Simulation summary

formula  symmetry  case  theory  remark  result
InGaAl2O6  R-3  -0.5% uniaxial strain along [0001]  DFT-PBEsol  -  strain energy per atom 0.210 meV atom⁻¹; stress along the uniaxial loading direction (positive for tension) -1.270 GPa
SnPtS2Se2  C2/m  +1.6% uniaxial strain along [001]  rVV10  -  strain energy per atom 1.865 meV atom⁻¹; stress along the uniaxial loading direction (positive for tension) 1.601 GPa
In₆P₃AsSb₂  P3m1, trigonal  ε_[1-100] = -0.5%, uniaxial  HISS  doubtful: the result may have an error that comes from the set-up or the analysis  strain energy per atom 0.258 meV atom⁻¹; stress along the uniaxial loading direction (positive for tension) -0.563 GPa
SnSi2  I41/amd  -0.75% biaxial strain in the (001) plane  DFT-r2SCAN  -  strain energy per atom 1.140 meV atom⁻¹; average in-plane stress (σ_xx + σ_yy)/2 (tensile > 0) -1.006 GPa
BaZnO₂  Cmcm, orthorhombic  +2% biaxial strain in (010), no Poisson relaxation  PET-OMAD-S+D3(BJ) (machine-learned potential)  -  strain energy per atom 8.205 meV atom⁻¹; average in-plane stress (σ_xx + σ_yy)/2 (tensile > 0) 4.192 GPa
InAl₂N₃  P3m1, trigonal  ε_[0001] = +3%, uniaxial  MACE-MPA-0 (machine-learned potential)  -  strain energy per atom 11.63 meV atom⁻¹; stress along the uniaxial loading direction (positive for tension) 10.11 GPa
cubic ZnS  -  uniaxial [110] strain of +3%, laterally clamped  PET-MAD-S 1.6 (machine-learned potential)  -  strain energy per atom 6.658 meV atom⁻¹; stress along the uniaxial loading direction (positive for tension) 3.612 GPa
Al₄CO₄  Cmc2₁, orthorhombic  uniaxial [001] strain of +2.25%, laterally clamped  CHGNet 0.3.0 (machine-learned potential)  -  strain energy per atom 3.211 meV atom⁻¹; stress along the uniaxial loading direction (positive for tension) 3.484 GPa
In₂AlGaSe₄  P1, triclinic  -0.8% (001) biaxial strain  DFT-r2SCAN  -  strain energy per atom 0.745 meV atom⁻¹; average in-plane stress (σ_xx + σ_yy)/2 (tensile > 0) -0.469 GPa
Ba₄Zr₃PbO₁₂  Im-3m, cubic  uniaxial [111] strain of +1.6%, laterally clamped  r2SCAN+rVV10  -  strain energy per atom 3.160 meV atom⁻¹; stress along the uniaxial loading direction (positive for tension) 4.182 GPa
AgAuBr2Cl2  P-1  -4.5% biaxial strain in the (001) plane, other dimensions held  PET-MAD-S 1.6+D3(BJ) (machine-learned potential)  -  strain energy per atom 15.42 meV atom⁻¹; average in-plane stress (σ_xx + σ_yy)/2 (tensile > 0) -2.435 GPa
SnBi2Se2Te2  R3m  +1.6% biaxial strain in the (0001) plane  r2SCAN+rVV10  -  strain energy per atom 3.479 meV atom⁻¹; average in-plane stress (σ_xx + σ_yy)/2 (tensile > 0) 1.107 GPa